Simulation summary

compound	case	theory	remark	A_iso(²⁹Si) [MHz]	A_dip(²⁹Si) (A∥ = A_iso + 2A_dip) [MHz]
Si	defect pair of indium at a substitutional site and chromium in an interstitial position, charge +1, spin 2, about Cs symmetry, nucleus: Si with 3 Si at 2.34 to 2.37 Å, 1 In at 2.58 Å and 1 Cr at 2.85 Å, 2.85 Å from the atom with the most spin	HSE	the isotropic part lacks core polarization	-5.21	-1.79
4H-SiC	defect pair of aluminum on the silicon site and a silicon-on-carbon antisite defect, 4H polytype, charge 0, spin 1/2, on the quasi-cubic site of C and the quasi-cubic site of Si, about C3v symmetry, nucleus: Si with 3 Si at 2.16 to 2.17 Å and 1 Al at 2.36 Å, part of the defect and with the most spin	HSE	the isotropic part lacks core polarization	-135	-62.3